Calculated properties

BaSrSn (F-43m, #216) was studied in GGA-PBEsol, where its min. optical phonon freq. at Γ (imag. as negative) equals 93.46 1/cm, its average lattice thermal conductivity at 300 K equals 1.901 W/m·K and its average lattice thermal conductivity of the isotopically pure crystal at 300 K equals 1.915 W/m·K. CuGa2AsSe2 (I-4m2, #119) was studied in GGA-PBEsol, where its min. optical phonon freq. at Γ (imag. as negative) equals 58.10 1/cm, its average lattice thermal conductivity at 300 K equals 11.07 W/m·K, its basal-plane (⊥ c) lattice thermal conductivity at T = 300 K equals 12.37 W/m·K and its average lattice thermal conductivity of the isotopically pure crystal at 300 K equals 11.24 W/m·K.